amorphous SiO2 surface bearing 4.1 OH groups per nm², reaction O-H* + HfCp(OMe)3 → O-Hf(C5H5)(OMe)2* + MeOH (HfCp(OMe)3 = (cyclopentadienyl)trimethoxohafnium) at a full inhibitor layer of (dimethylamino)trimethylsilane (bound by SiMe3(NMe2) + H* → SiC3H9* + C2H7N; 2.8 per nm²), less one molecule per cell,, 1.45 nm² supercell, gas pressure 10 Pa by transition-state theory on optB88-vdW//r2SCAN+rVV10 (remark: not checked against measurements; one patch of a glass that a learned potential made; the slab has a lower form; with estimated vibrations) => log10 of the net rate per site in s⁻¹, ignoring competing reactions (150 °C) 4.0, log10 of the net rate per site in s⁻¹, ignoring competing reactions (250 °C) 2.7, log10 of the net rate per site in s⁻¹, ignoring competing reactions (350 °C) 1.4
gas-phase dissociation iPr-fmd → (CH3)2CHNCH + NiPr, parent molecule: the neutral radical of the N,N'-diisopropylformamidinato ligand by CCSD(T)//ωB97X-D3(BJ) (remark: not checked against measurements) => bond dissociation energy at 0 K 3.63 eV
transition state of the gas-phase protolysis Pt(MeCp)(CH3)3 + HN(CH3)2 → Pt(N(CH3)2)(MeCp)(CH3)2 + CH4, via the spin-singlet route by ωB97X-D3(BJ) => magnitude of the imaginary frequency 1468 cm-1, total Hirshfeld charge on the first reactant's atoms 0.04 e
Zr3Cu4Ge2 (space group P-62m), r2SCAN structure by r2SCAN with spin–orbit coupling + Boltzmann transport with a constant mean free path (remark: the same calculation in r2SCAN missed its lab check) => apparent carrier density from the size of the mean Hall coefficient at 295 K 0.612 ×10²² cm⁻³, Hall mobility at 295 K per nm of mean free path 3.06 cm²/(V s)
substitutional hafnium on an titanium site in a-Ti42C17N41, average over sites by RPBE on r2SCAN geometries (remark: not checked against measurements; a learned potential made the glass) => substitution energy (against bulk Hf and bulk Ti) 0.22 eV
amorphous In-Ga-Zn oxide (In:Ga:Zn = 1:3:2), O atom (bonded to 2 In, 1 Ga and 1 Zn; 2.91 Å from the defect) at an O vacancy holding one H (charge -1; as H on metal; the missing O was bonded to 1 In, 1 Ga and 1 Zn; nearest metals Zn at 1.5 Å, Ga at 1.6 Å, In at 2.4 Å, Ga at 3.1 Å and Zn at 3.3 Å) by LAK on r2SCAN geometries (remark: such values missed their lab check; a learned potential made the glass; the structure isn't a minimum in HSE06; metals trap two of the electrons, and in HSE06 such forms are almost never as stable as charge +1) => quadrupole coupling C_Q of ¹⁷O 2.35 MHz
Al (space group Fm-3m), Cu-F pair (Cu on Al's site and F off-centre on a vacant Al site), 108-site supercell, 4.51 Å apart, on lattice sites 4.88 Å apart, sharing 1 host neighbour, F beside 3 Al by r2SCAN (remark: this method missed its lab check on indium's pairs in Cu and Ag; may include binding to the vacancy beside F; may not be converged with the k-mesh) => binding energy (positive if they attract) 0.034 eV
polar orthorhombic (Pca21) Hf0.5Zr0.5O2 with Sc on 12.5% of the cation sites and compensating vacancies on 3.12% of the O sites, stress-free, one quasi-random Hf14Zr14Sc4O62 cell by PBEsol (remark: not checked against measurements) => lattice constant a 5.209 Å, lattice constant b 5.038 Å, lattice constant c 5.076 Å
reaction Ir(MeCp)(cod)* + O* → Ir(cyclo[CCH2CH2CHCHCH2CH2CH])(MeCp)* + OH* on Ir(211), cod: 1,5-cyclooctadiene by r2SCAN+rVV10//rev-vdW-DF2 (remark: this method puts whole depositions too far uphill) => reaction energy (each species adsorbed separately) -1.37 eV
W (space group Im-3m, No. 229), freestanding 0.46-nm-thick (111)-oriented thin film, number of atomic layers N = 5 by PBEsol + non-self-consistent spin-orbit coupling on rescaled r2SCAN geometries => density of states at the Fermi level 0.627 states/(eV atom)
reactant complex of the gas-phase reaction HfCp2Cl2 + HOSiH2OSiH2OH → Hf(OSiH2OSiH2OH)Cp2Cl + HCl, singlet; second reactant: a molecular model of a pair of neighbouring silanols; surface modeled: silica by ωB97X-D3(BJ) => H-Cl distance (bond that the reaction forms) 2.30 Å, H-Cl Mayer bond order (bond that the reaction forms) 0.08
single gas-phase pair of neutral Hf atoms, lowest state found, impact parameter b = 0, vs. Ecm by scalar-relativistic PBE0 (remark: not checked against measurements; lacks spin-orbit coupling, which matters here) => distance of closest approach (at 1 eV) 1.912 Å, distance of closest approach (at 3 eV) 1.822 Å, distance of closest approach (at 10 eV) 1.647 Å, distance of closest approach (at 30 eV) 1.443 Å, distance of closest approach (at 100 eV) 1.191 Å
initially bare MgO(100) surface at HBr coverage of 5.7 nm⁻², 1.41 nm² slab cell by RPBE//r2SCAN+rVV10 (remark: a rebuilt layer, which a real surface needn't reach) => shift of the vacuum level from the unmodified surface (against the potential deep in the slab) 2.69 eV
antiperovskite Sc3AlC (space group Pm-3m), r2SCAN structure by LAK => ballistic conductance per area (across the (001) plane) 0.0534 ×10¹⁵ S/m², ballistic conductance per area (across the (110) plane) 0.0487 ×10¹⁵ S/m², ballistic conductance per area (across the (111) plane) 0.0495 ×10¹⁵ S/m²
gaseous AlMe2(NEtMe), name: (ethylmethylamido)dimethylaluminium by PBE0-D3(BJ)//ωB97X-D3(BJ) (remark: not checked against measurements; the ion is at best metastable) => adiabatic electron affinity -0.11 eV, anion vertical detachment energy 0.52 eV
reaction SiF2(a) → SiF(a) + F(a) on RhSi(011) in the MnP structure with Si termination (axes b < a < c) by harmonic transition-state theory on RPBE//rev-vdW-DF2 => log10 of the forward rate constant in s⁻¹ (200 °C) 7.3, log10 of the forward rate constant in s⁻¹ (300 °C) 8.3, log10 of the forward rate constant in s⁻¹ (400 °C) 8.9, log10 of the backward rate constant in s⁻¹ (300 °C, per site at unit coverages) 7.4, log10 of the reaction probability per collision from the gas (300 °C) 0.0
β-Mo2N(001) surface reaction MoO(NH)Cl4(ad) + H(ad) → MoO(NH)Cl3(ad) + HCl(ad) (Mo/N termination) by harmonic transition-state theory on optB88-vdW//rev-vdW-DF2 (remark: the same calculation in rev-vdW-DF2 missed its lab check on barriers; a much lower path may exist; only an estimate, as no saddle converged; further bonds break past the saddle) => log10 of the forward rate constant in s⁻¹ (200 °C, per site at unit coverages) -12.3, log10 of the forward rate constant in s⁻¹ (300 °C, per site at unit coverages) -7.8, log10 of the forward rate constant in s⁻¹ (400 °C, per site at unit coverages) -4.6, log10 of the backward rate constant in s⁻¹ (300 °C, per site at unit coverages) -13.2
gas-phase insertion reaction of SiF2 with MoOCl4 giving MoO(SiClF2)Cl3 by ωB97X-D3(BJ) => reaction entropy at 298 K and 1 bar -165.2 J/(mol K), zero-point contribution to the reaction enthalpy 8.0 kJ/mol
gas-phase dissociative ionization e⁻ + BCl3(thf) → BCl3⁺ + THF + 2 e⁻, thf: tetrahydrofuran by ωB97M-V//ωB97X-D3(BJ) (remark: not checked against measurements) => thermochemical threshold energy at 0 K 12.19 eV
reaction of adsorbed TiI4 with adsorbed AlI2 to give adsorbed AlI3 and adsorbed TiI3 on Al-terminated γ-TiAl(110) by rev-vdW-DF2 (remark: this method missed its lab check; an adsorbed state has a lower form, perhaps behind a barrier; the path may rise further; a lower minimum lies just before the saddle; only an estimate, as no saddle converged; a reactant or product has no intact minimum; further bonds break past the saddle) => activation barrier from the separately adsorbed reactants 0.01 eV
amorphous In-Ga-Zn oxide (In:Ga:Zn = 3:1:2), In atom (bonded to 5 O; to 4 O without the defect; 3.76 Å from the defect) at interstitial H (charge -1; as H on metal; nearest metals Ga at 1.6 Å, In at 2.2 Å, Zn at 3.2 Å, Zn at 3.3 Å and Zn at 3.3 Å) by r2SCAN (remark: such values missed their lab check, which had only other elements; a learned potential made the glass; usually not the lowest form at this charge) => quadrupole coupling C_Q of ¹¹⁵In 244 MHz, field-gradient asymmetry η 0.79
amorphous InGaZnO4 of low density (5.53 g/cm³), Zn atom (bonded to 4 O; to 5 O without the defect; 2.61 Å from the defect) at an O vacancy holding one H (charge +1; as H on metal; the missing O was bonded to 1 In, 1 Ga and 2 Zn; nearest metals Ga at 1.9 Å, Zn at 2.0 Å, In at 2.3 Å, Zn at 2.6 Å and Ga at 3.5 Å) by r2SCAN (remark: not checked against measurements; a learned potential made the glass; without the cell's charged background, about 0.2 eV higher per unit of positive charge; with the core hole its sign may differ) => initial-state Zn 1s binding-energy shift (relative to its element's mean in the defect-free film) 0.26 eV, initial-state Zn 1s binding-energy shift (relative to the same atom without the defect) 0.37 eV
gas-phase dissociative electron attachment e⁻ + GaH2(NEtMe) → GaH(NEtMe)⁻ + H by CCSD(T)//ωB97X-D3(BJ) (remark: not checked against measurements) => thermochemical threshold energy at 0 K 2.15 eV
amorphous HfO2 with 6.7 OH per nm², reaction OH* + Hthd → thd* + H2O (Hthd = 2,2,6,6-tetramethyl-3,5-heptanedione (enol)), 2.39 nm² cell, gas at 10 Pa by transition-state theory on HSE06-D3(BJ)//r2SCAN+rVV10 (remark: not checked against measurements; one patch of a glass that a learned potential made; other bonds change too; with estimated vibrations) => Arrhenius activation energy of desorption of the gaseous product (250 °C) 0.77 eV, log10 of the rate constant of desorption of the gaseous product in s⁻¹ (250 °C) 8.2